With GGA-PBE, we obtain for AgCu<sub>2</sub>Ge [Pm, No. 6] (-4.5% [010] uniaxial strain) an atomic volume of 14.7 Å^3/atom.

With GGA-PBEsol, we obtain for Ba<sub>2</sub>Zr<sub>6</sub>BCl<sub>17</sub> [I4/m, No. 87] (-2.4% equibiaxial strain in (110)) (remark: doubtful) a reciprocal of the direction-averaged inverse hole effective mass of 1.632 mₑ.

With GGA-PBE, we obtain for MnFe<sub>2</sub>Co<sub>2</sub>Ni<sub>7</sub> [Pmmm, No. 47] (-3% equibiaxial strain in (001)) a density of states within about 0.4 eV of the Fermi energy of 0.896 states/eV per atom, a spin polarisation near the Fermi level of -36.70 %, a maximum site-projected spin moment of 3.129 μ_B, a strain-induced change in total energy of 16.36 meV per atom and an average in-plane normal stress (+ tensile, − compressive) of -8.463 GPa.

With GGA-PBEsol, we obtain for half-Heusler TiNiGe [F-43m, No. 216] a lowest optical phonon frequency at Γ (imaginary shown as negative) of 245.9 cm⁻¹, a relative permittivity ε<sub>r</sub> (electronic contribution, averaged over directions) of 21.69, a long-wavelength refractive index n<sub>∞</sub> averaged over polarisation directions of 4.657 and a n<sub>e</sub> − n<sub>o</sub> of 0.000.

Calculations on 24R-silicon carbide with LDA yield a reciprocal of the direction-averaged inverse hole effective mass of 0.634 mₑ. Experimentally, SiC (6H, P63mc) has a hole mass of 1 m_e (p-type, Hall measurements).

Calculations on alpha-tantalum hemicarbide [P-3m1, No. 164] ((0001) in-plane biaxial strain of +2.4%, no out-of-plane cell relaxation) with r²SCAN (remark: doubtful: it includes the strain energy of another functional's geometry) yield a strain-induced change in total energy of 15.10 meV per atom.

With PW91, we obtain for C54 TiSi2 [Fddd] (-2.4% uniaxial strain along [010]) (remark: doubtful: the average over energy may be far from the value at the Fermi level itself, and can even change the other way) a density of states within about 0.2 eV of the Fermi energy of 0.367 states/eV per atom.

Calculations on Ge<sub>7</sub>C [C2/m, No. 12] (+2.25% equibiaxial strain in (001)) with GGA-PBEsol yield a longest C–X distance (X = first-shell neighbor) of 2.123 Å and an ε<sub>⊥</sub> (normal to the (001) plane) of -1.375 %.

With r²SCAN, we obtain for InGa2BP4 [P3m1] a ρ<sub>calc</sub> of 4.169 g/cc, a ⟨d<sub>NN</sub>⟩ of 2.245 Å, a lattice parameter along the a axis of 3.763 Å, a c-axis length of 12.64 Å and an avg. 1NN shell distance (P site) of 2.304 Å.

Calculations on Si<sub>4</sub>Ge<sub>3</sub>C [P-43m, No. 215] (-1% [111] uniaxial strain) with GGA-PBEsol yield a density of states at the Fermi level of 0.057 states/eV per atom.

With LAK, we obtain for Ho<sub>2</sub>O<sub>2</sub>Se [P-3m1, No. 164] a magnetization M of 1.60 μ_B/atom.

Calculations on ordered Sn<sub>0.5</sub>Ge<sub>0.5</sub>O<sub>2</sub> [P2<sub>1</sub>/c, No. 14] ((001) in-plane biaxial strain of +1.6%, no out-of-plane cell relaxation) with GGA-PBEsol yield a theoretical bandgap of 0.59 eV.

Calculations on ordered SnS<sub>1.5</sub>Se<sub>0.5</sub> [Imm2, No. 44] with GGA-PBEsol yield a theoretical minimum direct band gap of 0.598 eV.

With PBE+U, we obtain for SnZnCoO4 [Imma, orthorhombic] a lattice parameter along the a axis of 6.059 Å, a lattice parameter b of 6.314 Å and a c-axis length of 8.787 Å.

With GGA-PBE, we obtain for PbGeTi2O6 [P4/mmm] (on the lattice of PbGeHf2O6) (remark: doubtful) a m<sub>e</sub>* of 0.73 mₑ.

Calculations on Ta<sub>3</sub>VC<sub>4</sub> [Pm-3m, No. 221] with GGA-PBEsol yield a lowest optical phonon frequency at Γ (imaginary shown as negative) of 148.8 cm⁻¹.